Calculated properties

trigonal Ga₂Al₂AsSb₃ (space group P3m1); HSE06; volume 28 Å³ per atom